{"formula": "(001)-oriented monoclinic AlGaS3 surface", "sg": "C2/m, No. 12", "case": "13.5 Å film", "xc": "HSE06@PBE", "ionization energy [eV]": 7.2}
{"formula": "rhombohedral PbBrI", "sg": "R3m, No. 160", "case": "2D form, 3 layers", "xc": "rev-vdW-DF2", "remark": "doubtful", "ionization energy [eV]": 7.0}
{"formula": "(100)-oriented monoclinic gallia surface", "case": "5.9 Å film", "xc": "HSE06@PBE", "ionization energy [eV]": 8.3}
{"formula": "(11-20)-oriented alpha-germanium monotelluride surface", "case": "16.6 Å film", "xc": "HSE06@PBE", "ionization energy [eV]": 4.8}